Simulation summary

| Formula | Symmetry | Functional | Shear modulus [GPa] | E [GPa] | Negative ratio of transverse to axial strain | Theoretical density [g/cc] | B [GPa] | Elastic anisotropy (universal index) |
|---|---|---|---|---|---|---|---|---|
| K3BS3 | P21/c | r²SCAN+rVV10 | 9.6 | 24.9 | 0.30 | 2.10 | 18.8 | 1.5 |
| hexagonal zirconium gold telluride Zr6AuTe2 | P-62m, hexagonal | r²SCAN | 53.1 | 139 | 0.31 | 8.29 | 121 | 0.04 |
| ScWMo4 | C2/m | r²SCAN | 99.0 | 258 | 0.30 | 10.4 | 216 | 0.19 |
| orthorhombic intermetallic TiCuZnIn | Pmmm, orthorhombic | r²SCAN | 50.0 | 130 | 0.30 | 7.57 | 109 | 1.4 |
| Mg5Rh2 | R-3m | r²SCAN | 38.5 | 98.0 | 0.27 | 4.50 | 71.5 | 0.77 |
| monoclinic intermetallic Ca2Pt2Bi | C2/c, monoclinic | r²SCAN | 27.1 | 72.5 | 0.34 | 9.74 | 73.7 | 0.25 |
| monoclinic calcium silver aluminum fluoride CaAg2AlF8 | P2/m, monoclinic | r²SCAN | 13.4 | 35.4 | 0.32 | 4.29 | 24.3 | 9.3 |
| ZrIr4Zn2Ge | P4/mmm | r²SCAN | 86.1 | 230 | 0.34 | 15.1 | 233 | 0.63 |
| cubic Sc3GeN | Pm-3m, cubic | r²SCAN | 87.3 | 212 | 0.21 | 4.48 | 123 | 0.07 |
| monoclinic Rb2Sb4O11 | C2/m, monoclinic | r²SCAN | 42.7 | 109 | 0.28 | 5.15 | 79.2 | 0.82 |
| Nb3VMn4 | P4/mmm | r²SCAN | 74.7 | 191 | 0.28 | 7.91 | 138 | 0.59 |
| trigonal platinum rhodium telluride Pt2RhTe6 | P-31m, trigonal | r²SCAN+rVV10 | 36.9 | 91.7 | 0.24 | 9.44 | 51.5 | 1.7 |